DFT results

Crystal  Space group  System  Method  Lowest zone-centre optic mode frequency (negative when imaginary) [cm^-1]
rhombohedral Al2 As1 Sb1  R3m  +1.6% (0001) biaxial strain, out-of-plane dimension fixed  GGA-PBE  61.62
In3AlO6  R3  -  GGA-PBEsol  132.2
2H-carborundum  P6<sub>3</sub>mc  biaxial ε<sub>∥</sub> = -1.5%, (0001) plane  PET-OMat-S (machine-learned potential)  254.4
trigonal tellurium  P3<sub>1</sub>21  biaxial ε<sub>∥</sub> = -1.5%, (0001) plane  PBEsol+D3  67.59